DFT results

Task: estimate the RPBE on rescaled r²SCAN geometries result for F in an interstitial position in divanadium nitride (P-31m, trigonal) (p(HF) = p(H2) = 1 bar, assuming no compound formation) (remark: not checked against measurements).
Answer: log10 of the solubility in F atoms per host atom (100 °C) -42.8, log10 of the solubility in F atoms per host atom (400 °C) -26.1 and log10 of the solubility in F atoms per host atom (800 °C) -18.3

Task: estimate the PBEsol on rescaled r²SCAN geometries result for interstitial F in HfB2 (P6/mmm) (under 1 bar of F2, if no compound forms) (remark: not checked against measurements).
Answer: log10 of the solubility in F atoms per host atom (100 °C) -50.1, log10 of the solubility in F atoms per host atom (400 °C) -29.9 and log10 of the solubility in F atoms per host atom (800 °C) -20.6